First-principles data

elementary step NBN* + * → BN* + N* on Ru(0001); rev-vdW-DF2; length of the breaking N-B bond in the transition state: 2.34 Å; magnitude of the TS imaginary frequency with the slab atoms held fixed: 250 cm^-1; q_Bader(ads) at the TS: -1.36 e; ΔZPE‡ (forward): -0.05 eV
elementary step BNB* + * → BN* + B* on Mo(110); rev-vdW-DF2; length of the breaking N-B bond in the transition state: 2.00 Å; magnitude of the TS imaginary frequency with the slab atoms held fixed: 334 cm^-1; q_Bader(ads) at the TS: -1.66 e; ΔZPE‡ (forward): -0.05 eV